Computed values

| Compound | Space group | Case | Functional | RPA site-preference energy of CO (top minus best other site) [eV] |
|---|---|---|---|---|
| CaZn2Ge2 | I4/mmm | (112) surface | the study of adsorption in the RPA (on RPBE's orbitals and structures) | -0.44 |
| Lu2Ni2Pb (010) surface | #65 | - | the study of adsorption in the RPA (on RPBE's orbitals and structures) | 0.06 |
| MnP-type RhSb (001) surface | - | sites: 2 | the study of adsorption in the RPA (on RPBE's orbitals and structures) | -0.49 |
| La3Rh4P4 (001) surface | #71 | - | the study of adsorption in the RPA (on RPBE's orbitals and structures) | -0.57 |
| DyNiAl2 (130) surface | #63 | - | the study of adsorption in the RPA (on RPBE's orbitals and structures) | 0.02 |
| Hf2Mo2C3 (31-1) surface | #12 | - | the study of adsorption in the RPA (on RPBE's orbitals and structures) | -0.02 |
| TaNb2Au (001) surface | #65 | - | the study of adsorption in the RPA (on RPBE's orbitals and structures) | 0.71 |
| NaSrHg (001) surface | #129 | sites: 2 | the study of adsorption in the RPA (on RPBE's orbitals and structures) | 0.03 |
| Zr2Zn3Ga3 (001) surface | #47 | - | the study of adsorption in the RPA (on RPBE's orbitals and structures) | -0.07 |
| Mo3Ir5 (100) surface | #38 | - | the study of adsorption in the RPA (on RPBE's orbitals and structures) | -0.18 |
| La2NiPt (001) surface | #38 | - | the study of adsorption in the RPA (on RPBE's orbitals and structures) | 0.11 |
| CaNi2Si2 (001) surface | #139 | - | the study of adsorption in the RPA (on RPBE's orbitals and structures) | 0.70 |